With HSE06+D3(BJ)//r2SCAN+rVV10, we obtain for Rh_2 on bare La2O3(0001) (hexagonal phase) (most favorable adsorption geometry found, cluster unreacted with the surface) (remark: the same calculation in r2SCAN+rVV10 missed its lab check) an energy per atom to break the cluster up completely into isolated adatoms on the surface of 0.37 eV, a reaction energy for cluster(N) → cluster(N−1) + isolated adatom, all adsorbed of 0.73 eV and a binding energy per atom relative to free atoms (positive = bound) of 2.51 eV.

With rev-vdW-DF2, we obtain for the elementary step CCHCHC(C)C* → CCHCHCC* + C* over Ir(211) in the presence of 3.7 preadsorbed O* per nm² (in-plane cell area 1.09 nm²) (remark: not checked against measurements) a ΔrE for separately adsorbed species of -0.14 eV.